Computed values

Formula  Case  Theory  Remark  Result
boron-doped wurtzite Al0.75Sc0.25N (12.5% of cation sites)  fully relaxed, one Al30Sc12B6N48 SQS, uniform switching through the layered hexagonal (P6_3/mmc) structure  HSE06 on r2SCAN+rVV10 geometries  not checked against measurements  switching barrier 182.8 meV per formula unit
bare TiN(100) surface  MoCl5 adsorbed on a full inhibitor layer of trimethoxy(phenyl)silane (bound by SiPh(OMe)3 → SiC8H11O2* + CH3O*; 1.1 per nm²), less one molecule per cell,, 1.78 nm² supercell, gas pressure 10 Pa  transition-state theory on rev-vdW-DF2//r2SCAN+rVV10  not checked against measurements; with estimated vibrations  log10 of the equilibrium fractional coverage by the intact molecule, ignoring reactions (400 °C) 0.0
CH2NH adsorbed on the Al/Ir-terminated IrAl(110) surface  -  optB88-vdW//rev-vdW-DF2  the same calculation in rev-vdW-DF2 missed its lab check on binding energies  harmonic free energy of adsorption at 10 Pa (200 °C) -0.21 eV; harmonic free energy of adsorption at 10 Pa (300 °C) 0.07 eV; harmonic free energy of adsorption at 10 Pa (400 °C) 0.34 eV
CHCHCHCHC adsorbed on Al/Rh-terminated RhAl(110)  -  rev-vdW-DF2  this method missed its lab check  formation energy (against CH4(g) and H2(g)) 6.36 eV